First-principles data

Compound; Space group; System; Functional; Remark; Result
D022 titanium trialuminide; -; -0.8% uniaxial strain parallel to [110]; PET-OMat-S (machine-learned potential); -; "E_strained − E_unstrained 0.744 meV atom⁻¹; uniaxial stress (tension positive) -1.908 GPa"
Ge2TaAsTe5; P3m1; -; rev-vdW-DF2; -; "ρ_calc 7.071 g cm⁻³; mean nearest-neighbour distance 2.815 angstrom; length of lattice vector a 3.961 angstrom; cell parameter along the c axis 17.96 angstrom; average distance from the Ta site to its 6 nearest neighbors 2.846 angstrom"
MnNiTe2; R3m; -; LDA; -; "average DOS within approximately ±0.2 eV of the Fermi level 0.504 states/eV per atom; ⟨vF⟩ 3.919 10⁵ m/s; electron spin polarization in an energy window around EF 28.97 %; maximum site-projected spin moment 2.962 Bohr magnetons"
B₄N₃P; Cm; under biaxial strain of +1.5% in the (001) plane, other dimensions fixed; r2SCAN; -; "hole conductivity effective mass (directional harmonic mean) 0.359 m_e; E_strained − E_unstrained 6.977 meV atom⁻¹; mean in-plane stress σ∥ (positive = tensile) 10.38 GPa"
CdInAlTe₄; -; free-standing 2D crystal; TPSS; -; IP 4.56 eV
Co3InPbS2; R-3m; -1.5% biaxial strain in the (0001) plane; PBEsol; -; "length of lattice vector a 5.215 angstrom; cell parameter along the c axis 13.59 angstrom; ρ_calc 8.759 g cm⁻³; mean nearest-neighbour distance 2.288 angstrom; shortest Co–neighbor distance in the first coordination shell 2.137 angstrom; largest Co–ligand distance in the first coordination shell 2.137 angstrom"
Ga₂InP₃; P3m1; -; PBEsol; doubtful; "mean high-frequency relative permittivity 11.20; zero-frequency electronic refractive index (directional average) 3.346"
AlBP₂; P4̄m2; -; PBEsol; -; cell volume per atom 15.7 Å^3/atom